compound  case  theory  remark  energetically favored charge state with the Fermi level at the top of the valence band of amorphous InGaZnO₄ [e]  most stable charge state when E_F lies at the CBM of a-InGaZnO₄ [e]
nitrogen on the oxygen site near the interface of a-SiO₂ on a-InGaZnO₄  distance to interface 1 = 1.3 Å, in a-InGaZnO₄, nearest neighbors 1 × Ga, 2 × In  TASK  one site in one model; shallow levels aren't counted; includes a wider rearrangement of the stack; a lower state of another sort isn't counted; a more oxidized form may be more stable  5  -1